Simulation summary

InGa2AlO6 (space group No. 148) (under biaxial strain of +1.5% in the (0001) plane, other dimensions fixed) was studied in PBEsol (remark: without LO-TO splitting), where its highest zone-center phonon equals 644 cm⁻¹. HgIn4As4S (space group No. 160) was studied in SevenNet-0+D3(BJ) (machine-learned potential), where its elastic constant C44 equals 14.77 GPa, its Poisson's ratio (Hill average) equals 0.352, its longitudinal speed of sound in a polycrystal equals 3.521 km/s, its transverse speed of sound in a polycrystal equals 1.682 km/s and its elastic Debye temperature equals 185.5 K. orthorhombic perovskite YScO3 was studied in r2SCAN, where its volume equals 12.2 Å³ per atom. Within PBEsol, TiO2 (space group Pna21) (+2% uniaxial strain along [010], other dimensions held) (remark: without LO-TO splitting) is found to have a highest zone-center phonon of 966 cm⁻¹. In experiments on unstrained TiO2 (rutile, P42/mnm), the highest zone-centre phonon is 826 cm⁻¹ (B2g, highest Raman-active mode).